With rev-vdW-DF2, we obtain for an ordered monolayer of the carboxylic acid C13H26O2 (R-COOH → RCOO* + ½ H2, R = dodecyl) on Pt(111) (clean surface) (packing density 3.75 molecules/nm², 1 per supercell) a no. of gauche bonds in tails of 0 per cell, a number of adsorbate–surface bonds averaged over the molecules of 2 per molecule and a mean bond length between adsorbate O and surface Pt of 2.12 Å.
With rev-vdW-DF2, we obtain for an ordered monolayer of the sulfonic acid C4H10O3S (R-SO3H → RSO3* + ½ H2, R = butyl) on Al(111) (clean surface) (packing density 3.63 molecules/nm², 1 per supercell) a no. of gauche bonds in tails of 0 per cell, a number of adsorbate–surface bonds averaged over the molecules of 2 per molecule and a mean bond length between adsorbate O and surface Al of 1.94 Å.
Calculations on an ordered monolayer of the phosphonic acid C18H39O3P (R-PO(OH)2 → RPO3* + H2, R = octadecyl) on Au(111) (clean surface) (packing density 3.92 molecules/nm², 2 per supercell) with rev-vdW-DF2 (remark: without the herringbone reconstruction) yield a no. of gauche bonds in tails of 0 per cell, a number of adsorbate–surface bonds averaged over the molecules of 3 per molecule and a mean bond length between adsorbate O and surface Au of 2.14 Å.
Calculations on an ordered monolayer of the phosphonic acid C11H25O3P (R-PO(OH)2 → RPO3H* + ½ H2, R = undecyl) on bare Ag(111) (3.97 molecules per nm², 2 per cell) with rev-vdW-DF2 yield a no. of gauche bonds in tails of 0 per cell, a number of adsorbate–surface bonds averaged over the molecules of 3 per molecule and a mean bond length between adsorbate O and surface Ag of 2.38 Å.